| Compound | Symmetry | Case | Functional | Remark | Result |
|---|---|---|---|---|---|
| Al₂MgGeN₄ | Pm, no. 6 | neutral magnesium-on-germanium antisite defect, supercell size: 32 atoms | PBEsol+SOC | - | net spin moment of the cell 1.999 μB; largest spin moment on one atom 0.586 μB; largest orbital moment on one atom, in size 0.002 μB |
| Zr₁₂Hf₄AsP₁₅ | I4/mmm, no. 139 | - | HSEsol | - | density of states within about 0.4 eV of the Fermi level 0.373 states/eV per atom |
| Al₆In₂AsSb₇ | P3m1, no. 156 | neutral antimony monovacancy (site 5 of 7), 48-atom supercell, referenced to the pure elements | r²SCAN+D3(BJ)-ATM | doubtful: it includes the strain energy of another functional's geometry | formation energy 4.17 eV |
| CrRbCl₃ | C2/c, no. 15 | - | r²SCAN+rVV10 | not the ground state | computed band gap 0.98 eV |
| NiPd₂Te₂ (010) | Ibam, no. 72 | 22.5-Å-thick slab | HISS | - | density of states within about 0.2 eV of the Fermi level 0.413 states/eV per atom |
| P₂S₇ | P-1, no. 2 | antimony at the sulfur position (site 3 of 7), 1 out of 28 | r²SCANh | - | computed widest gap near the Fermi level 1.795 eV; computed gap between filled and empty levels 1.795 eV; net spin moment of the cell 1 μB; largest spin moment on one atom 0.315 μB |
| NbAs₂ | C2/m, no. 12 | vanadium at the niobium position, 1 out of 16 | HISS+SOC | - | computed gap between filled and empty levels 0.029 eV |
| AuMgSr₂ (110) | P4/mmm, no. 123 | 13.4-Å-thick slab | r²SCAN | - | mean distance to the nearest neighbour 3.283 Å; distance between the film's outermost nuclei 11.07 Å; shortest distance between two atoms 3.124 Å |
| LaTeO₄F | C2/m, no. 12 | - | HSE06 | - | formation energy -2.17 eV per atom |
| V₃O₇ | Pmmn, no. 59 | neutral oxygen monovacancy (site 1 of 3), supercell size: 40 atoms | HISS | doubtful | computed widest gap near the Fermi level 1.213 eV |
| chalcopyrite InCuTe₂ | - | bismuth at the tellurium position, 12.5% Bi-doped | WC | - | computed gap between filled and empty levels 0.000 eV |
| Ag₆SiSO₈ | I4₁/amd, no. 141 | sodium at the silver position (5-fold site), 1 out of 12 | r²SCAN | - | substitution energy -2.62 eV |
| Pd₈MnV₂ | - | film, in (100) orientation,, around 13 Å in thickness, indices relative to the ordered structure's axes, outermost Pd exchanged for Ag | r²SCAN | - | magnetic moment 0.86 μB per atom |
| Ru₂LaB₂ | Fddd, no. 70 | - | PET-OMAD-S (machine-learned potential) | - | formation energy -0.46 eV per atom |
| Mg₃S₂Se | Immm, no. 71 | - | MS-PBEl | - | formation energy -1.40 eV per atom |
| PtSSe | Cm, no. 8 | 2D sheet, 2-layer stack | rev-vdW-DF2 | doubtful | ionization energy 5.57 eV |
| Au₂MgSrGe₂ | P-3m1, no. 164 | - | r²SCAN | - | volume 21.2 Å³ per atom |
| InNiLa | P31m, no. 157 | magnesium at the indium position, 1 out of 9 | r²SCAN | - | density of states within about 0.4 eV of the Fermi level 0.695 states/eV per atom |
| PbZn₂Te₄ | Fmm2, no. 42 | - | PBEsol | - | volume 30.9 Å³ per atom |
| SnSr₂O₄ | P4₂/ncm, no. 138 | sodium at the tin position, 1 out of 4 | r²SCAN | - | net spin moment of the cell 3 μB; largest spin moment on one atom 0.771 μB |
| Cu₂NiIr | P4mm, no. 99 | - | r²SCAN | - | density of states within about 0.2 eV of the Fermi level 0.996 states/eV per atom; mean Fermi velocity 2.874 10⁵ m/s |
| Al₅Ga₃PAs₇ | Pm, no. 6 | neutral gallium interstitial, 32-atom supercell, referenced to the pure elements | r²SCAN | - | formation energy 3.45 eV |
| Al₄InP₂As₃ (010) | Cm, no. 8 | 8.0-Å-thick slab | HSE06 | - | computed smallest direct gap 2.166 eV |
| cabriite (SnCuPd₂) | - | - | HSE06 | - | density of states within about 0.4 eV of the Fermi level 0.379 states/eV per atom |
| delafossite InAgO₂ | R-3m, no. 166 | - | GAM | - | shear modulus (Hill average) 31.22 GPa; Young's modulus (Hill average) 84.58 GPa; Poisson's ratio (Hill average) 0.355 |
| ordered Ta₀.₅Nb₀.₅C (101) | I4₁/amd, no. 141 | 4.0-Å-thick slab | HSE06 | doubtful: it includes the strain energy of another functional's geometry | surface energy 2.46 J/m² |
| Pt3Ir2Al | Cmmm | - | PBEsol | - | volume 14.5 Å³ per atom |
| Bi₂SSeI₂ | Pm, no. 6 | - | HSE06+D3 | - | computed band gap 2.03 eV |
| AgCu5P | P4/mmm | neutral Cu vacancy (11-fold site), 28-atom cell | r²SCAN+SOC | - | density of states within about 0.4 eV of the Fermi level 0.330 states/eV per atom |
| Sn₄Ir₃RhCa₂ | P-4m2, no. 115 | neutral tin monovacancy (site 2 of 3), 30-atom supercell, referenced to the pure elements | MACE-MPA-0 (machine-learned potential) | - | formation energy 2.09 eV |
| Ba2GeO4 | I4/mmm | - | HSEsol | - | computed band gap 4.12 eV |
| Co₇Ge₂Si₂ | P3m1, no. 156 | neutral oxygen interstitial, 33-atom supercell, referenced to the pure elements | r²SCAN | doubtful: it includes the strain energy of another functional's geometry | formation energy -1.35 eV |